[HSE06 on r2SCAN+rVV10 geometries] Ce-doped polar orthorhombic Hf0.5Zr0.5O2 (Pca2₁) with Ce on 6.25% of cation sites, clamped to the polar phase's (001) plane at -2% biaxial strain, in its own lowest orientation, one quasi-random Hf15Zr15Ce2O64 cell (remark: not checked against measurements): ΔE vs. polar Pca21 film = -26.3 meV per formula unit